First-principles data

According to r²SCAN, the point defect As_Sb⁰ (site 5 of 5) in Al₆AsSb₅ (space group Cm) (supercell size: 48 atoms, reference: pure elements) has an E_f of -0.5 eV.
At the SCAN level, the point defect Vac_W⁰ (site 2 of 8) in Ta₃NbW₈ (space group P3m1) (supercell size: 36 atoms, reference: pure elements) (remark: doubtful: it includes the strain energy of another functional's geometry) shows an E_f of 4.8 eV.
At the r²SCAN+SOC level, a neutral Au-on-Zn antisite (5-fold site) in Ba2Au4Zn3Ga (space group P-4m2) (30-atom cell, from the pure elements) (remark: doubtful: it includes the strain energy of another functional's geometry) shows an E_f of -0.1 eV.
According to SevenNet-0 (machine-learned potential), a neutral N vacancy (next to 3 Al and 1 In) in InAl3N4 (space group Amm2) (32-atom cell, from the pure elements) has an E_f of 3.6 eV.
At the TPSS level, a neutral Ge vacancy in SiGe (space group P4122) (64-atom cell, Si-rich) (remark: doubtful: it includes the strain energy of another functional's geometry) shows an E_f of 2.8 eV.
According to r²SCAN, the point defect Hᵢ⁰ in HfTiSi₄ (space group Pmma) (supercell size: 48 atoms, reference: pure elements) has an E_f of 1.1 eV.
At the r²SCAN+rVV10 level, the point defect Vac_W⁰ in WNi₂ (space group Immm) (nickel-rich, 27 atoms/cell) shows an E_f of 2.4 eV.
According to PET-OMAD-S (machine-learned potential), the point defect Hᵢ⁰ in Zr₅Cu₃ (space group P4/mmm) (copper-rich, 32 atoms/cell) (remark: doubtful: the cells may differ in a second way, such as a distortion that only some of them made, so their differences needn't come from the stated change) has an E_f of -0.7 eV.